[r2SCAN shifted to the HSE06 gap] GdBN2 (R-3c): lowest photon energy with direct absorption coefficient α_dir ≥ 1 μm⁻¹ = 3.64 eV, computed absorption edge offset above Eg = 0.23 eV, lowest photon energy with direct absorption coefficient α_dir ≥ 10 μm⁻¹ = 4.19 eV, α_direct at λ = 589 nm = 0.00 per μm, ideal PCE at 0.5 μm absorber thickness (direct transitions only) = 0.8 %
[r2SCAN] La3Ni2Ru2P4 (P-3m1): bulk modulus B0 = 127 GPa
[r2SCAN+rVV10] C20H25NO5 (P1): second-order elastic constant C45 = -0.8 GPa, second-order elastic constant C46 = -1.2 GPa, second-order elastic constant C56 = 0.2 GPa
[r2SCAN] MgSrCs2F6 (P4/mmm): electron DOS effective mass = 0.46 m0, conduction band effective density of states Nc at room temperature = 7.8e+18 cm^-3, energy separation between the two lowest conduction bands = 1.13 eV, hole effective mass = 21 m0, mdh* = 31 m0, effective valence band density of states (300 K) = 4.4e+21 cm^-3
[r2SCAN+rVV10] C12H10MnN2O6 (C2/c): Mn quadrupolar coupling magnitude = 28.3 MHz, highest Mn NQR frequency = 8.11 MHz
[HSE06] HfSc2Cs2Se6 (C2/m): computed direct gap Eg^dir = 2.79 eV, computed Eg (with SOC) = 1.83 eV, computed smallest same-k valence-to-conduction gap with SOC = 2.63 eV
[r2SCAN] Zn2Cu2La (I4/mmm): width of the photon-energy range with hyperbolic dispersion = 0.00 eV, ⟨ε2^inter⟩ (800–2500 nm) = 45
[r2SCAN] CeCN2F (Cmcm): electron DOS effective mass = 18 m0, conduction band effective density of states Nc at room temperature = 2e+21 cm^-3, energy of the next same-spin conduction band above the lowest conduction band = 0.01 eV, mdh* = 39 m0, effective valence band density of states (300 K) = 6.1e+21 cm^-3, E(VB) − E(VB−1) in the spin channel of the valence-band maximum = 0.00 eV